Simulation summary

La4NiIr3 [Pm] by DFT (r2SCAN) → mean nearest-neighbour (NN) distance of iridium for a coordination number of 3 2.484 angstrom, mean nearest-neighbour (NN) distance of nickel for a coordination number of 3 2.402 angstrom